Calculated properties

crystal, space group, system, method, remark, result
Ru2NiCu (11-20) surface, R-3m, film 5.2 angstroms in thickness, GGA-PBEsol, -, work function φ 4.62 eV
ordered AlP0.25As0.5Sb0.25 (010) surface, Cm, film 4.1 angstroms in thickness, GGA-PBEsol, -, ⟨dNN⟩ 2.391 Å; slab thickness d between the centres of the outermost atoms 3.108 Å; smallest interatomic separation 2.301 Å
AuInSn (110) surface, I4mm, film 7.0 angstroms in thickness, GGA-PBE, -, surface energy 0.31 J m⁻²
ordered Sn0.75Ge0.25Se2, P-3m1, "sheet, number of layers: 1", DFT-LDA, -, cleavage energy Ecl 0.24 J m⁻²
wurtzite CdSe, P63mc, "(10-10) surface, 3.8 Å film", WC, doubtful: it includes the strain energy of another functional's geometry, surface energy 0.34 J m⁻²
ordered Zn0.5Hg0.5Te, R3m, -, HSEsol, -, computed smallest direct gap 0.575 eV
InScAl2O6 (010) surface, P21/c, film 10.3 angstroms in thickness, GGA-PBE, -, IP 6.07 eV
ordered Sc0.6Al0.4N, C2/m, -, GGA-PBE, -, enthalpy of formation -1.50 eV atom⁻¹
In3Al3SbP2As3, P31m, -, PET-OMat-S+D3(BJ) (machine-learned potential), -, "longitudinal wave velocity of the polycrystalline aggregate 4.792 km s⁻¹; speed of sound (shear waves, polycrystal) 2.598 km s⁻¹; elastic-constant Debye temperature TD 293.4 K"
B1 hafnium nitride (001) surface, -, film 9.0 angstroms in thickness, GGA-PBE, -, N(E) within ~0.2 eV of EF 0.430 states/eV per atom
L10 NiFe, -, "neutral O_i defect, 32-atom simulation cell, Fe-rich chemical potentials", r²SCAN, -, defect formation energy 0.12 eV
NiAg (110) surface, Pm-3m, film 4.2 angstroms in thickness, GGA-PBE, -, work function φ 4.48 eV
Mg2GeZnO4, P2/m, -, MACE-MPA-0 (machine-learned potential), -, compression modulus 131 GPa
ThCr2Si2-type ScCo2Si2 (100) surface, -, film 5.6 angstroms in thickness, GGA-PBE, -, N(E) within ~0.2 eV of EF 0.755 states/eV per atom
WReSe4, P-1, "sheet, N = 2 layers", PBE+D3(BJ), "doubtful: the cells may differ in a second way, such as a distortion that only some of them made, so their differences needn't come from the stated change", work function φ 4.73 eV
ordered ScAl0.5Ga1.5, R-3m, -, PET-OMAD-S (machine-learned potential), -, compression modulus 84 GPa
InGa2PSb2 (11-20) surface, P3m1, film 6.5 angstroms in thickness, GGA-PBE, -, ⟨dNN⟩ 2.567 Å; slab thickness d between the centres of the outermost atoms 5.314 Å; smallest interatomic separation 2.354 Å
GaAl5P2As4, Cm, "neutral As interstitial, 36-atom cell", r²SCAN, -, computed largest Eg near the Fermi energy 0.727 eV; computed occupied-unoccupied gap 0.235 eV
Ti2InC, P63/mmc, "Cd_In defect, sublattice concentration 1/8", DFT-LDA, doubtful: it includes the strain energy of another functional's geometry, energy of substitution 0.61 eV
Li5Cl4Br, I4/mmm, "neutral Br-on-Cl antisite (site 1 of 2), 50-atom cell", GGA-PBEsol, -, average outward breathing displacement of the defect's nearest neighbours 0.084 Å; largest displacement of a host atom 0.119 Å
Ba2SnTiO6, Amm2, "As_O defect (next to 1 Ti), sublattice concentration 1/18", GGA-PBEsol, -, M_tot per cell 1 Bohr magnetons; largest atomic spin magnetic moment 0.315 Bohr magnetons
MoSeS (molybdenum sulfide selenide), C2/m, "Te_S defect (site 2 of 2), sublattice concentration 1/8", DFT-LDA, -, energy of substitution 1.54 eV
WC-type niobium nitride (11-20) surface, -, film 8.8 angstroms in thickness, GGA-PBEsol, -, N(E) within ~0.2 eV of EF 0.559 states/eV per atom
6H-SiC, P63mc, "neutral C vacancy (site 1 of 3), 48-atom cell, Si-rich", GGA-PBEsol, -, defect formation energy 3.42 eV